According to DFT (PBEsol), MnP-type IrSi in Pnma, No. 62 (remark: not checked against measurements; the lattice has imaginary phonons at 295 K in one or more functionals) has a ballistic-limit conductance per cross-sectional area, current crossing the (111) plane of 0.573 ×10¹⁵ S/m² and an average Sharvin conductance per unit area over all plane orientations of 0.441 ×10¹⁵ S/m².
According to r2SCAN on HSE06 geometries, Cu on Zr's site in monoclinic ZrO2 in P21/c (charge -2, spin 1/2, about C1 symmetry, nucleus: Zr with 7 O at 1.99 to 2.29 Å, 3.75 Å from the atom with the most spin) (remark: hardly checked against measurements for such a metal; the isotropic part is numerically unsure by about 3 MHz; the isotropic part lacks core polarization; in a test radical the isotropic part was over 25% off the all-electron value) has an a_iso(⁹¹Zr) of -5.08 MHz.
According to HSE06 hybrid DFT, an O vacancy near the SiO2/Si0.75Ge0.25(001) interface, with Si0.75Ge0.25 strained to Si (0.9 Å into the Si0.75Ge0.25 from interface 1, total charge 0, reaction: Si-Si + H2 → Si-H + H-Si) (remark: one path at one site in one model; the reactants have a lower arrangement; not checked against measurements) has an energy of the initial state with respect to the neutral site plus free H2 of 0.18 eV.
At the DFT-LDA level, wurtzite AlN with 8.33% Zn and 8.33% Si on the cation sublattice ((0001) epitaxial film, -3% biaxial strain, alloy modeled by one Al40Zn4Si4N48 SQS, polarization reversal of 48 formula units along the lowest path found without constraints) (remark: not checked against measurements) shows an energy barrier to polarisation reversal, ΔEb of 100.4 meV per formula unit.
According to r2SCAN meta-GGA, the Zr-Ni-Sn compound Zr2Ni2Sn in P4/mbm, No. 127 (remark: not checked against measurements; the lattice has imaginary phonons at 295 K in one or more functionals) has an area fraction of open FS sheets of 90 %, a fraction of the total Fermi surface area in closed electron pockets of 5 % and a closed hole pocket share of the Fermi surface area of 5 %.
At the LAK on r2SCAN geometries level, a Zn atom (bonded to 4 O; 3.20 Å from the defect) at an O vacancy (charge +2; the missing O was bonded to 1 In, 1 Ga and 1 Zn; nearest metals In at 2.2 Å, Zn at 2.7 Å, Ga at 2.8 Å, Zn at 3.0 Å and Zn at 3.2 Å) in a-InGaZnO4 at a low density of 5.24 g/cm³ (remark: such values missed their lab check; a learned potential made the glass) shows a C_Q (e²qQ/h) of ⁶⁷Zn of 21.5 MHz.
At the rev-vdW-DF2 level, the reaction Ir(EtCp)(chd)* → Ir(EtCp)* + chd* on Ir(211) (chd: 1,3-cyclohexadiene) (remark: this method puts whole depositions too far uphill) shows a ΔE of reaction with adsorbates at infinite separation of -1.54 eV.
At the harmonic transition-state theory on optB88-vdW//rev-vdW-DF2 level, the reaction cyclo[C(CHCH2)CHCHCHCH]* → cyclo[C(CHCH)CHCHCHCH]* + H* on Ru(10-11) (remark: the same calculation in rev-vdW-DF2 missed its lab check on barriers) shows a log10 of the forward rate coefficient in s⁻¹ at 200 °C of 9.3, a log10 of the forward rate coefficient in s⁻¹ at 300 °C of 10.0, a log10 of the forward rate coefficient in s⁻¹ at 400 °C of 10.5 and a log10 of the site-normalized backward rate constant in s⁻¹ at unit coverages, 300 °C of 7.5.
According to PBEsol on HSE06 geometries, a C–vacancy defect pair (C_O–V_O) in bixbyite In2O3 (charge +1, spin 1/2, about C1 symmetry, nucleus: In with 1 C at 2.11 Å and 4 O at 2.11 to 2.26 Å, 2.11 Å from the atom with the most spin) (remark: this charge is never the stable one) has a quadrupolar coupling constant CQ of ¹¹⁵In of -419 MHz and a site spin magnetisation (Voronoi-cell integration) of -0.004 electrons.
At the LAK on r2SCAN geometries level, Te-doped 3C-SiC (F-43m, 7.6×10²⁰ cm⁻³, 1.56% of C sites substituted) (periodically repeated neutral dopants, lattice constants fixed at the undoped r2SCAN values, no SOC) (remark: not checked against measurements; the mass is rough, as the band is strongly mixed) shows a relative band velocity at EF (doped/undoped, with the dopant-array band-folding correction) of 1.
At the CCSD(T)//ωB97X-D3(BJ) level, gaseous VO(OH)3 (name: trihydroxooxovanadium) (remark: not checked against measurements) shows an AIE of 11.08 eV.
According to BEEF-vdW on rev-vdW-DF2 geometries, an ordered monolayer of the phosphonic acid C6H6F9O3P (R-PO(OH)2 → RPO3H* + ½ H2, R = 1H,1H,2H,2H-perfluorohexyl) on W(110) (clean surface) (1-molecule cell, 3.54 molecules/nm²) (remark: not checked against measurements) has a reaction energy per molecule relative to the uncoated surface and gas-phase molecules (negative = favorable) of -2.59 eV and a work function of the bare surface of 5.06 eV.